Simulation summary

Formula, Symmetry, Case, Functional, Remark, Result
AlNi3, Pm-3m, "He hopping between interstitial positions, highest saddle point along the three-dimensional migration path, He adjacent to 1 Ni and 1 Al", r²SCAN, "run without spin, though r2SCAN would give the crystal moments", "lower vibrational energy ħω of He perpendicular to the migration path (host atoms fixed) 45 meV; ħω of He (stiffer of two modes perpendicular to the path, fixed host) 91 meV"
IrO2, P42/mnm, "bound He–vacancy pair, with the vacancy on the O site,, He coordinated by 5 O and 2 Ir", r²SCAN, -, ħω_min of the three He normal modes (frozen host) 42 meV; intermediate ħω of the three localized He modes in a rigid host lattice 69 meV; energy of the highest of the three local vibrational modes of He in a frozen host lattice 101 meV
Co, P63/mmc, "He(i), ferromagnetic host, a further low-energy position, helium adjacent to 4 cobalt atoms, 1.39 Å from the closest cobalt site of the undistorted lattice", RPBE, -, ħω_min of the three He normal modes (frozen host) 51 meV; intermediate ħω of the three localized He modes in a rigid host lattice 51 meV; energy of the highest of the three local vibrational modes of He in a frozen host lattice 73 meV